## indium zinc oxide (amorphous, 1 In per 3 Zn), O atom (bonded to 1 In and 3 Zn; 2.95 Å from the defect) at an O vacancy with one H 3.7 Å away (charge -1; as H on metal; the missing O was bonded to 4 Zn; the metals nearest to the vacant site are Zn at 1.3 Å, Zn at 1.7 Å, Zn at 1.7 Å, Zn at 2.8 Å and In at 3.3 Å)
DFT (r2SCAN) results
remark: such values missed their lab check; a learned potential made the glass; it may ionize in a larger cell; metals trap two of the electrons, and in HSE06 such forms are almost never as stable as charge +1; includes a lasting rearrangement of the glass
¹⁷O quadrupole coupling C_Q (eQV_zz/h): -1.40 MHz
η_Q: 0.88

## amorphous In-Ga-Zn oxide (In:Ga:Zn = 3:1:1), O atom (bonded to 2 In and 1 Ga; 2.76 Å from the defect) at interstitial H (charge -1; as H on metal; nearest metals Zn at 1.7 Å, In at 1.8 Å, Zn at 2.8 Å, Ga at 3.1 Å and In at 3.2 Å)
HSE06 on r2SCAN geometries results
remark: such values missed their lab check; a learned potential made the glass; usually not the lowest form at this charge
¹⁷O quadrupole coupling C_Q (eQV_zz/h): 5.95 MHz

## a-InGaZnO₄ (cooling rate 270 K/ps), O atom (bonded to 1 Ga and 2 Zn; to 1 Ga and 3 Zn without the defect; 3.12 Å from the defect) at an O vacancy with one H 3.6 Å away (charge -1; as H on metal; the missing O was bonded to 2 In and 1 Ga; the metals nearest to the vacant site are Zn at 1.5 Å, In at 1.9 Å, Zn at 2.1 Å, Zn at 2.6 Å and Ga at 3.0 Å)
HSE06 on r2SCAN geometries results
remark: such values missed their lab check; a learned potential made the glass; metals trap two of the electrons, and in HSE06 such forms are almost never as stable as charge +1; includes a lasting rearrangement of the glass; the sign means little, as η is near 1
¹⁷O quadrupole coupling C_Q (eQV_zz/h): 3.83 MHz

## amorphous Ga-Zn oxide (Ga:Zn = 5:1), O atom (bonded to 3 Ga at 1.82 to 1.98 Å) (the lower in coupling of 2 such), defect-free, quenched sample 6
r2SCAN with semicore states results
remark: such values missed their lab check; a learned potential made the glass
¹⁷O quadrupole coupling C_Q (eQV_zz/h): 5.23 MHz

## non-crystalline In–Ga–Zn oxide with [In]:[Ga]:[Zn] = 1:1:4, O atom (bonded to 1 In, 1 Ga and 1 Zn; 3.26 Å from the defect) at an O vacancy (charge 0; the missing O was bonded to 2 In and 2 Zn; nearest metals In at 1.5 Å, Zn at 1.8 Å, Zn at 2.2 Å, Ga at 3.0 Å and In at 3.1 Å)
HSE06 on r2SCAN geometries results
remark: such values missed their lab check; a learned potential made the glass
¹⁷O quadrupole coupling C_Q (eQV_zz/h): 3.99 MHz

## non-crystalline In–Ga–Zn oxide with [In]:[Ga]:[Zn] = 2:1:2, O atom (bonded to 2 In and 2 Zn; 2.92 Å from the defect) at an O vacancy (charge +2; the missing O was bonded to 2 In, 1 Ga and 1 Zn; nearest metals Zn at 2.0 Å, Ga at 2.5 Å, In at 2.6 Å, In at 2.7 Å and Ga at 2.8 Å)
HSE06 on r2SCAN geometries results
remark: such values missed their lab check; a learned potential made the glass
¹⁷O quadrupole coupling C_Q (eQV_zz/h): -2.41 MHz

## indium gallium oxide (amorphous, 3 In per 1 Ga), O atom (bonded to 4 In at 2.13 to 2.64 Å), quenched structure 8, no defects
r2SCAN with semicore states results
remark: such values missed their lab check; a learned potential made the glass
¹⁷O quadrupole coupling C_Q (eQV_zz/h): 4.23 MHz

## indium zinc oxide (amorphous, 2 In per 1 Zn), O atom (bonded to 3 In and 1 Zn; 3.59 Å from the defect) at an O vacancy (charge +2; the missing O was bonded to 4 In; nearest metals In at 2.4 Å, In at 2.4 Å, In at 2.7 Å, In at 2.9 Å and Zn at 3.6 Å)
HSE06 on r2SCAN geometries results
remark: such values missed their lab check; a learned potential made the glass
¹⁷O quadrupole coupling C_Q (eQV_zz/h): 1.78 MHz

## indium gallium oxide (amorphous, 1 In per 1 Ga), O atom (bonded to 3 Ga; 3.20 Å from the defect) at an O vacancy holding one H (charge -1; as H on metal; the missing O was bonded to 2 In and 1 Ga; nearest metals Ga at 1.5 Å, In at 1.8 Å, In at 2.3 Å, Ga at 3.0 Å and Ga at 3.3 Å)
LAK on r2SCAN geometries results
remark: such values missed their lab check; a learned potential made the glass; it may ionize in a larger cell; metals trap two of the electrons, and in HSE06 such forms are almost never as stable as charge +1
¹⁷O quadrupole coupling C_Q (eQV_zz/h): 4.72 MHz

## gallium zinc oxide (amorphous, 2 Ga per 1 Zn), O atom (neighbours Ga at 1.79 Å (which has 4 O), Ga at 1.88 Å (4 O), Ga at 1.98 Å (3 O); 3.05 Å from the defect) at an O vacancy holding one H (charge -1; as H on metal; the missing O was bonded to 3 Ga; nearest metals Ga at 1.5 Å, Ga at 1.7 Å, Ga at 2.1 Å, Zn at 3.6 Å and Ga at 3.6 Å)
DFT (r2SCAN) results
remark: such values missed their lab check; a learned potential made the glass; metals trap two of the electrons
¹⁷O quadrupole coupling C_Q (eQV_zz/h): 5.69 MHz
η_Q: 0.23

## non-crystalline In–Ga–Zn oxide with [In]:[Ga]:[Zn] = 1:4:1, O atom (bonded to 3 Ga; 3.14 Å from the defect) at interstitial H (charge +1; as a hydroxyl; nearest metals Ga at 2.3 Å, Ga at 2.4 Å, Zn at 2.5 Å, Zn at 2.6 Å and Ga at 3.1 Å)
LAK on r2SCAN geometries results
remark: such values missed their lab check; a learned potential made the glass
¹⁷O quadrupole coupling C_Q (eQV_zz/h): 5.52 MHz

## gallium zinc oxide (amorphous, 1 Ga per 1 Zn), O atom (bonded to 2 Ga; 3.99 Å from the defect) at an O vacancy holding one H (charge -1; as H on metal; the missing O was bonded to 2 Ga and 1 Zn; nearest metals Zn at 1.7 Å, Ga at 1.7 Å, Ga at 2.1 Å, Zn at 3.4 Å and Ga at 3.5 Å)
DFT (r2SCAN) results
remark: such values missed their lab check; a learned potential made the glass; metals trap two of the electrons
¹⁷O quadrupole coupling C_Q (eQV_zz/h): -6.03 MHz
η_Q: 0.38

## non-crystalline In–Ga–Zn oxide with [In]:[Ga]:[Zn] = 2:1:3, O atom (bonded to 1 In and 3 Zn; 2.53 Å from the defect) at an O vacancy holding one H (charge -1; as H on metal; the missing O was bonded to 2 In and 2 Zn; nearest metals Zn at 1.5 Å, In at 1.7 Å, Zn at 2.1 Å, In at 2.5 Å and In at 3.5 Å)
HSE06 on r2SCAN geometries results
remark: such values missed their lab check; a learned potential made the glass; it may ionize in a larger cell; metals trap two of the electrons, and in HSE06 such forms are almost never as stable as charge +1
¹⁷O quadrupole coupling C_Q (eQV_zz/h): -1.04 MHz

## amorphous In-Ga-Zn oxide (In:Ga:Zn = 1:1:2), O atom (neighbours Ga at 1.94 Å (which has 4 O), In at 2.10 Å (5 O), In at 2.16 Å (6 O); 1.68 Å from the defect) at an O vacancy (charge +2; the missing O was bonded to 4 In; nearest metals In at 2.3 Å, In at 2.4 Å, In at 2.4 Å, Zn at 2.8 Å and In at 3.3 Å)
HSE06 on r2SCAN geometries results
remark: such values missed their lab check; a learned potential made the glass; includes a lasting rearrangement of the glass; the sign means little, as η is near 1
¹⁷O quadrupole coupling C_Q (eQV_zz/h): 2.93 MHz
η_Q: 0.81

## amorphous Ga-Zn oxide (Ga:Zn = 1:2), O atom (bonded to 1 Ga and 3 Zn; 2.83 Å from the defect) at an O vacancy holding two H (charge +2; as one H on metal and a hydroxyl; the missing O was bonded to 1 Ga and 3 Zn; nearest metals Ga at 1.7 Å, Zn at 2.1 Å, Zn at 2.3 Å, Zn at 2.9 Å and Ga at 3.4 Å)
LAK on r2SCAN geometries results
remark: such values missed their lab check; a learned potential made the glass
¹⁷O quadrupole coupling C_Q (eQV_zz/h): 2.61 MHz

## non-crystalline In–Ga–Zn oxide with [In]:[Ga]:[Zn] = 5:1:3, O atom (bonded to 1 In, 1 Ga and 1 Zn at 1.88 to 2.14 Å), quenched structure 5, no defects
r2SCAN with semicore states results
remark: such values missed their lab check; a learned potential made the glass
¹⁷O quadrupole coupling C_Q (eQV_zz/h): 3.52 MHz

## non-crystalline In–Ga–Zn oxide with [In]:[Ga]:[Zn] = 2:1:1, O atom (neighbours Ga at 1.87 Å (which has 4 O), In at 2.14 Å (6 O), In at 2.24 Å (5 O), In at 2.32 Å (4 O); 2.65 Å from the defect) at an O vacancy with one H 2.9 Å away (charge -1; as H on metal; the missing O was bonded to 2 In, 1 Ga and 1 Zn; the metals nearest to the vacant site are Ga at 1.6 Å, In at 1.9 Å, Zn at 2.3 Å, In at 2.3 Å and Zn at 3.0 Å)
DFT (r2SCAN) results
remark: such values missed their lab check; a learned potential made the glass; it may ionize in a larger cell; metals trap two of the electrons, and in HSE06 such forms are almost never as stable as charge +1
¹⁷O quadrupole coupling C_Q (eQV_zz/h): -2.33 MHz
η_Q: 0.86

## indium zinc oxide (amorphous, 1 In per 1 Zn), O atom (bonded to 4 Zn; 3.73 Å from the defect) at an O vacancy with one H 3.6 Å away (charge -1; as H on metal; the missing O was bonded to 1 In and 3 Zn; the metals nearest to the vacant site are In at 2.0 Å, Zn at 2.1 Å, In at 2.4 Å, In at 2.6 Å and Zn at 3.1 Å)
HSE06 on r2SCAN geometries results
remark: such values missed their lab check; a learned potential made the glass; it may ionize in a larger cell; metals trap two of the electrons, and in HSE06 such forms are almost never as stable as charge +1
¹⁷O quadrupole coupling C_Q (eQV_zz/h): 2.63 MHz

## indium zinc oxide (amorphous, 1 In per 2 Zn), O atom (bonded to 2 In and 2 Zn; 2.92 Å from the defect) at interstitial H (charge +1; as a hydroxyl; nearest metals Zn at 2.4 Å, Zn at 2.4 Å, Zn at 2.5 Å, Zn at 2.6 Å and In at 2.6 Å)
HSE06 on r2SCAN geometries results
remark: such values missed their lab check; a learned potential made the glass; the sign means little, as η is near 1
¹⁷O quadrupole coupling C_Q (eQV_zz/h): -2.95 MHz

## non-crystalline In–Ga–Zn oxide with [In]:[Ga]:[Zn] = 1:3:6, O atom (bonded to 4 Zn; 3.60 Å from the defect) at an O vacancy (charge +2; the missing O was bonded to 1 Ga and 3 Zn; nearest metals Zn at 2.0 Å, Zn at 2.1 Å, Zn at 2.1 Å, Ga at 2.5 Å and Zn at 3.2 Å)
DFT (r2SCAN) results
remark: such values missed their lab check; a learned potential made the glass; the sign means little, as η is near 1
¹⁷O quadrupole coupling C_Q (eQV_zz/h): -1.87 MHz
η_Q: 0.97

## indium gallium oxide (amorphous, 2 In per 1 Ga), O atom (bonded to 3 In and 1 Ga; 3.54 Å from the defect) at interstitial H (charge -1; as a hydroxyl; nearest metals Ga at 2.4 Å, In at 2.5 Å, In at 2.6 Å, In at 2.6 Å and In at 2.9 Å)
DFT (r2SCAN) results
remark: such values missed their lab check; a learned potential made the glass; it may ionize in a larger cell; metals trap two of the electrons, and in HSE06 such forms are almost never as stable as charge +1
¹⁷O quadrupole coupling C_Q (eQV_zz/h): 3.14 MHz
η_Q: 0.55

## gallium zinc oxide (amorphous, 1 Ga per 5 Zn), O atom (bonded to 1 Ga and 3 Zn; 2.85 Å from the defect) at interstitial H (charge -1; as H on metal; nearest metals Zn at 1.6 Å, Ga at 2.6 Å, Zn at 2.7 Å, Zn at 3.0 Å and Ga at 3.0 Å)
DFT (r2SCAN) results
remark: such values missed their lab check; a learned potential made the glass; usually not the lowest form at this charge; includes a lasting rearrangement of the glass
¹⁷O quadrupole coupling C_Q (eQV_zz/h): 2.93 MHz
η_Q: 0.42

## indium gallium oxide (amorphous, 1 In per 5 Ga), O atom (bonded to 3 Ga; 2.88 Å from the defect) at an O vacancy holding two H (charge +2; as one H on metal and a hydroxyl; the missing O was bonded to 3 Ga; nearest metals Ga at 1.8 Å, Ga at 2.1 Å, Ga at 2.1 Å, Ga at 3.1 Å and Ga at 3.6 Å)
HSE06 on r2SCAN geometries results
remark: such values missed their lab check; a learned potential made the glass
¹⁷O quadrupole coupling C_Q (eQV_zz/h): 5.57 MHz

## amorphous In-Ga-Zn oxide (In:Ga:Zn = 10:1:1), O atom (bonded to 3 In; 3.05 Å from the defect) at an O vacancy holding one H (charge +1; as H on metal; the missing O was bonded to 3 In and 1 Ga; nearest metals Ga at 1.9 Å, In at 2.3 Å, In at 2.5 Å, In at 2.8 Å and In at 3.5 Å)
HSE06 on r2SCAN geometries results
remark: such values missed their lab check; a learned potential made the glass
¹⁷O quadrupole coupling C_Q (eQV_zz/h): 6.45 MHz